{"compound": "Hg2SiTe4", "space_group": "I-4", "method": "r2SCAN+rVV10", "volume [Å³/atom]": 32.0}